DFT results

With r2SCAN+U, we obtain for triclinic SrMoO3 [P-1] a magnetic moment of 0.00 μB/atom.
Calculations on CrMn4Co10Si5 [R-3m] with r2SCAN meta-GGA yield a magnetic moment of 1.20 μB/atom.
Calculations on Mn3Ni12Zn [P4/mmm] with r2SCAN meta-GGA yield a magnetic moment of 1.11 μB/atom.
With r2SCAN meta-GGA, we obtain for Sc2Tl [P63/mmc] a magnetic moment of 0.00 μB/atom.
With r2SCAN meta-GGA, we obtain for triclinic CuGeF6 [P-1] a magnetic moment of 0.00 μB/atom.
Calculations on Rb3CaNp2S6 [C2/m] with r2SCAN+rVV10 yield a magnetic moment of 0.58 μB/atom.
Calculations on C15 Laves phase CeMg2 with r2SCAN meta-GGA yield a magnetic moment of 0.00 μB/atom.
Calculations on tetragonal Pt2RhIn [I-4m2] with r2SCAN meta-GGA yield a magnetic moment of 0.24 μB/atom.
With r2SCAN+rVV10, we obtain for BaCuAmSe3 [Cmcm] a magnetic moment of 1.00 μB/atom.
Calculations on tetragonal Y3Ge [P42/n] with r2SCAN meta-GGA yield a magnetic moment of 0.00 μB/atom.
Calculations on orthorhombic W2Co3Rh3 [Amm2] with r2SCAN meta-GGA yield a magnetic moment of 0.00 μB/atom.
With r2SCAN+rVV10, we obtain for hexagonal TlGdS2 [P63/mmc] a magnetic moment of 0.00 μB/atom.
With r2SCAN meta-GGA, we obtain for orthorhombic NiPt2 [Immm] a magnetic moment of 0.58 μB/atom.
Calculations on cubic BaPu2O4 [Fd-3m] with r2SCAN+U yield a magnetic moment of 1.43 μB/atom.
With r2SCAN+U+rVV10, we obtain for trigonal RbInCrBr6 [P312] a magnetic moment of 0.00 μB/atom.
Calculations on monoclinic NaNb10O18 [P21/c] with r2SCAN meta-GGA yield a magnetic moment of 0.03 μB/atom.
Calculations on orthorhombic Ce3RhPt2InPb2 [Amm2] with r2SCAN meta-GGA yield a magnetic moment of 0.11 μB/atom.
Calculations on CrSbO4 [I41md] with r2SCAN+U yield a magnetic moment of 0.00 μB/atom.
Calculations on VSbSe4 [C2/m] with r2SCAN+rVV10 yield a magnetic moment of 0.00 μB/atom.
With r2SCAN meta-GGA, we obtain for rhombohedral Ag3MnCr8S16 [R3m] a magnetic moment of 0.93 μB/atom.
Calculations on tetragonal La3ScMg2 [P4/mmm] with r2SCAN meta-GGA yield a magnetic moment of 0.03 μB/atom.
With r2SCAN+U, we obtain for monoclinic RbCrPuO6 [P21] a magnetic moment of 0.00 μB/atom.
Calculations on tetragonal TaFePt2 [P4/mmm] with r2SCAN meta-GGA yield a magnetic moment of 0.00 μB/atom.
Calculations on monoclinic Cs2MoCl4F2 [C2/m] with r2SCAN+U+rVV10 yield a magnetic moment of 0.00 μB/atom.
With r2SCAN+U, we obtain for cubic CsMg4Mn6O15 [Im-3m] a magnetic moment of 0.81 μB/atom.
With r2SCAN meta-GGA, we obtain for monoclinic Ce5ThP6 [C2/m] a magnetic moment of 0.40 μB/atom.
Calculations on tetragonal Rb3Cu2F6 [I4/mmm] with r2SCAN meta-GGA yield a magnetic moment of 0.09 μB/atom.
With r2SCAN meta-GGA, we obtain for cubic MnNiZnGa [F-43m] a magnetic moment of 1.01 μB/atom.
With r2SCAN meta-GGA, we obtain for orthorhombic Mn5Ge [Cmmm] a magnetic moment of 0.40 μB/atom.
With r2SCAN meta-GGA, we obtain for orthorhombic Co5NiGa6 [Cmmm] a magnetic moment of 0.00 μB/atom.
Calculations on hexagonal Sc2Co3Ir [P63/mmc] with r2SCAN meta-GGA yield a magnetic moment of 0.00 μB/atom.
With r2SCAN+rVV10, we obtain for monoclinic K2AgU3Se8 [Cm] a magnetic moment of 0.36 μB/atom.